Crystal & Symmetry & System & Functional & Result \\
\hline
Th₃Tl₅ & Cmcm & (112) slab & r²SCAN+rVV10 & work function 3.94 eV \\
GaGe₅Pt₃ & Pmn2₁ & H in an interstitial position & DFT-r2SCAN & binding energy of one added H atom -0.32 eV; volume that one added H atom takes up 8.1 Å³; change of the cell's net moment with one H atom added 0.00 μB \\
As₃Cd₂Ga₃Se₂ & Imm2 & - & r²SCAN+rVV10 & net moment 0.00 μB per atom \\
CrFe₃O₁₆V₄ & C2 & - & r²SCAN+U & shear modulus 56 GPa; Young's modulus 149 GPa \\